Simulation summary

The (010) surface of Fe5Ni [Cmmm] (3.9 Å film) was studied in PBEsol, where its work function φ equals 4.98 eV.
Within r2SCAN, an Al₂NP(11-20) slab [R-3m, No. 166] (d_slab = 9.4 Å) is found to have a work function φ of 4.57 eV.
Within PBEsol, an In(110) slab [Im-3m, No. 229] (d_slab = 10.8 Å) is found to have a work function φ of 3.83 eV. Experiment gives In (I4/mmm) a work function of 4.1 eV (approximate).
Within LDA, an intermetallic Mg₂Sn(10-10) slab [P-62m, No. 189] (d_slab = 9.7 Å) is found to have a work function φ of 4.01 eV.
Within SCAN, the (0001) surface of 4H-Au [P63/mmc] (16.8 Å film) is found to have a work function φ of 5.33 eV. In experiments on Au (phase not stated), the work function is 5.1 eV (clean surface in vacuum).
Within PBEsol, the (100) surface of IrCo6 [C2/m] (8.2 Å film) is found to have a work function φ of 4.79 eV.
The (0001) surface of trigonal Te [P3221] (4.0 Å film) was studied in r2SCAN, where its work function φ equals 4.18 eV. As measured, Te (P3121) has a work function of 4.72 eV.
A 2D slab of Zr₂Ti₂Te₇Se was studied in PBEsol, where its work function φ equals 4.96 eV.
A (101)-oriented film of Hf₂Ge (hafnium germanide) (around 8 Å in thickness) was studied in PBEsol, where its work function φ equals 3.64 eV.
Within LDA, the (100) surface of Fe2Ni3 [C2/m] (3.5 Å film) is found to have a work function φ of 5.04 eV.
Within PBE, the (100) surface of FeCoB2 [Pmn21] (7.5 Å film) is found to have a work function φ of 5.00 eV.
Within AM05, a sheet of HfTiSe4 (remark: doubtful) is found to have a work function φ of 5.23 eV.
The (100) surface of anti-Ruddlesden–Popper Ca4As2O [I4/mmm] (6.7 Å film) was studied in WC, where its work function φ equals 2.62 eV.
A (100) film of TiSi (about 7 Å thick, with Hf for the outermost Ti) was studied in PW91, where its work function φ equals 3.40 eV.
a rock-salt InN(001) slab (d_slab = 11.8 Å) was studied in PBE, where its work function φ equals 4.27 eV.
The (100) surface plane of Co₂NiSi₆ (cobalt nickel silicide) [I4/mmm, No. 139] (d_slab = 7.5 Å) was studied in PBEsol, where its work function φ equals 5.09 eV.